{"formula": "wurtzite AlN", "sg": "P63mc", "case": "Be on Al's site next to Be on Al's site, charge -1, spin 1/2, about Cs symmetry, nucleus: Al with 4 N at 1.87 to 1.91 Å, 1.88 Å from the atom with the most spin, mean of 2 alike", "xc": "DD-PBE0 on HSE06 geometries", "remark": "the isotropic part lacks core polarization", "isotropic hyperfine parameter a for ²⁷Al [MHz]": -29.8, "²⁷Al dipolar hyperfine coupling b (A∥ = a_iso + 2b) [MHz]": 1.04}